Computed values

[B2GP-PLYP-D3(BJ)//ωB97X-D3(BJ)] gaseous Mo(O)HCl, name: chlorohydridooxomolybdenum (remark: not checked against measurements): ionisation energy (vertical) = 9.60 eV, adiabatic ionization energy (rearranged cation) = 8.72 eV, EA_v = 1.57 eV, electron affinity (adiabatic) = 1.67 eV, vertical detachment energy of the anion = 1.70 eV
[ωB97M-V//ωB97X-D3(BJ)] gaseous SnClI2, name: chlorodiiodotin (remark: not checked against measurements): ionisation energy (vertical) = 8.66 eV, adiabatic IP = 7.99 eV, electron affinity (adiabatic) = 3.96 eV
[r²SCAN-D4//ωB97X-D3(BJ)] gaseous CF3CH=CHF, name: (E)-1,3,3,3-tetrafluoropropene (remark: this method's mean absolute error is over its lab check's limit): ionisation energy (vertical) = 10.93 eV
[B2GP-PLYP-D3(BJ)//ωB97X-D3(BJ)] gaseous SnH2Et, name: ethyldihydridotin (remark: not checked against measurements): ionisation energy (vertical) = 7.72 eV, adiabatic IP = 6.95 eV, EA_v = 1.11 eV, electron affinity (adiabatic) = 1.71 eV, vertical detachment energy of the anion = 2.12 eV